At the r2SCAN-D4//ωB97X-D3(BJ) level, the gas-phase protolysis Ru(C2H5)Cp(CO)2 + N2H4 → Ru(NH2NH)Cp(CO)2 + C2H6 (remark: the same calculation in ωB97M-V missed its lab check on transition metals' reaction enthalpies) shows a reaction enthalpy at 298 K of -8.9 kJ/mol.